r2SCAN+rVV10//rev-vdW-DF2 predicts that the formation of 2 bromine adatoms from adsorbed Br2 on silicon-terminated tetragonal WSi2(112) (remark: the same calculation in rev-vdW-DF2 missed its lab check; no saddle, as the path falls straight to the products; a reactant or product has no intact minimum) has an energy of the proposed path's top relative to the gas-phase reactant of -1.43 eV.
RPBE//rev-vdW-DF2 predicts that the reaction Al(CH3)3* → Al(CH3)2* + CH3* on Al/Ir-terminated IrAl(110) precovered with 15.6 Ir per nm² (1.02 nm² cell) (remark: no saddle, as the path falls straight to the products; a reactant or product has no intact minimum) has an energy of the proposed path's top relative to the gas-phase reactant of -1.47 eV.
optB88-vdW//rev-vdW-DF2 predicts that MoOCl4(a) → MoCl4(a) + O(a) on Si-terminated t-MoSi2(112) predosed to a coverage of 6.5 Cl atoms/nm² (slab area 1.24 × 10⁻¹⁴ cm² per cell) (remark: the same calculation in rev-vdW-DF2 missed its lab check on clean surfaces' barriers; the surface itself rearranges; the layer rearranges into a higher form than its reference, and a lower one may exist; may include a further rebuilding of the surface; the barrier may be far too high, as the top wasn't joined to the reactant; any barrier to entering the layer is left out; no saddle, as the path falls straight to the products) has an energy of the proposed path's top relative to the gas-phase reactant of -0.70 eV.
RPBE//rev-vdW-DF2 gives the splitting of Al(CH3)2Cl* into Al(CH3)Cl* and CH3* on the aluminum-terminated (110) face of Al3Ta already carrying 17.9 adsorbed tantalum atoms per square nanometer (slab area 1.4 × 10⁻¹⁴ cm² per cell) (remark: no saddle, as the path falls straight to the products; further bonds break past the saddle) an energy of the proposed path's top relative to the gas-phase reactant of -2.26 eV.
optB88-vdW//rev-vdW-DF2 gives the decomposition of surface-bound I2 to 2 surface-bound iodine atoms on the W(110) facet (remark: the same calculation in rev-vdW-DF2 missed its lab check; no saddle, as the path falls straight to the products; a reactant or product has no intact minimum) an energy of the proposed path's top relative to the gas-phase reactant of -2.29 eV.
RPBE//rev-vdW-DF2 predicts that the reaction AlH3(N(CH3)3)* → AlH3* + N(CH3)3* on Al/Sc-terminated Al3Sc(111) precovered with 3.0 (Cp) per nm² (slab area 2.03 × 10⁻¹⁴ cm² per cell) (remark: may include a further rebuilding of the surface; no saddle was found on the path) has an energy of the proposed path's top relative to the gas-phase reactant of 0.40 eV.
RPBE//rev-vdW-DF2 gives oxygen loss from adsorbed O3 (O3* → O2* + O*) on the Ru(0001) slab carrying 1.9 preadsorbed C5H4Me groups per nm² (slab area 1.59 × 10⁻¹⁴ cm² per cell) (remark: no saddle, as the path falls straight to the products; a reactant or product has no intact minimum) an energy of the proposed path's top relative to the gas-phase reactant of -2.61 eV.
RPBE//rev-vdW-DF2 gives BHF2(ads) → BF2(ads) + H(ads) on the Ir(100) surface (remark: no saddle, as the path falls straight to the products; a reactant or product has no intact minimum) an energy of the proposed path's top relative to the gas-phase reactant of -0.01 eV.
rev-vdW-DF2 predicts that the reaction I2* → 2 I* on Si/Ti-terminated Ti5Si3(0001) (remark: this method missed its lab check; the program warned about an electronic state; no saddle was found on the path; a reactant or product has no intact minimum) has an energy of the proposed path's top relative to the gas-phase reactant of -2.56 eV.
r2SCAN+rVV10//rev-vdW-DF2 predicts that the reaction Pt(CH2CHCH2)2* → Pt(CH2CHCH2)* + CH2CHCH2* on Si-terminated PtSi(011) (axes b < a < c) precovered with 3.8 CH2CHCH2 per nm² (1.58 nm² cell) (remark: the same calculation in rev-vdW-DF2 missed its lab check on clean surfaces' barriers; the layer rearranges into a higher form than its reference, and a lower one may exist; any barrier to entering the layer is left out; no saddle, and the path may rise further) has an energy of the proposed path's top relative to the gas-phase reactant of -2.10 eV.
RPBE//rev-vdW-DF2 predicts that the reaction RhCl(PF3)2* → Rh(PF3)2* + Cl* on Rh(211) precovered with 11.2 H per nm² (1.78 nm² cell) (remark: no saddle, as the path falls straight to the products; a reactant or product has no intact minimum) has an energy of the proposed path's top relative to the gas-phase reactant of -1.41 eV.
optB88-vdW//rev-vdW-DF2 predicts that the reaction Si2H6* → SiH3SiH2* + H* on Si-terminated TiSi(210) (axes b < c < a) (remark: the same calculation in rev-vdW-DF2 missed its lab check; the barrier may be far too high, as the path may not begin at the reactant's lowest pose; no saddle, as the path falls straight to the products) has an energy of the proposed path's top relative to the gas-phase reactant of -1.36 eV.
optB88-vdW//rev-vdW-DF2 gives the dissociation of adsorbed HCOOH into adsorbed COOH and H on I-precovered Mo(321) (5.4 I atoms per nm²) (slab area 1.11 × 10⁻¹⁴ cm² per cell) (remark: the same calculation in rev-vdW-DF2 missed its lab check on clean surfaces' barriers; the layer rearranges into a higher form than its reference, and a lower one may exist; any barrier to entering the layer is left out; no saddle, as the path falls straight to the products) an energy of the proposed path's top relative to the gas-phase reactant of -0.22 eV.
rev-vdW-DF2 gives the reaction HCl* → Cl* + H* on Si/Ti-terminated C54-TiSi2(131) (axes a < b < c) (remark: this method missed its lab check; no saddle, as the path falls straight to the products; a reactant or product has no intact minimum) an energy of the proposed path's top relative to the gas-phase reactant of -0.15 eV.
RPBE//rev-vdW-DF2 gives Si2H6* → SiH3SiH2* + H* on Cl-precovered, Si-terminated TaSi2(10-12) (9.2 Cl/nm²) (slab area 1.53 × 10⁻¹⁴ cm² per cell) (remark: the layer has a lower arrangement that the search missed; the surface itself rearranges; counts from the reactant's rearranged layer; the top may be too high, as its layer is in a higher form than the reactant's; may include a further rebuilding of the surface; the layer is metastable; no saddle was found on the path) an energy of the proposed path's top relative to the gas-phase reactant of 2.66 eV.
optB88-vdW//rev-vdW-DF2 gives breakdown of I2 already adsorbed on mixed aluminum/nickel-terminated NiAl(110) into 2 adsorbed iodine atoms (remark: the same calculation in rev-vdW-DF2 missed its lab check; no saddle, as the path falls straight to the products; a reactant or product has no intact minimum) an energy of the proposed path's top relative to the gas-phase reactant of -1.35 eV.